[PBEsol] tetragonal Pb2NbTiO6 (P4/mmm), point defect Bi_Ti, 1/4 substitution: DOS near EF (about ±0.4 eV) = 0.221 states/eV per atom
[PBEsol] trigonal GeSi3C3Sn (P3m1), point defect V_Ge^{0}, 32 atoms/cell: mean outward relaxation of the nearest neighbours around the defect = -0.375 angstrom, displacement d_max of the most displaced host atom = 0.477 angstrom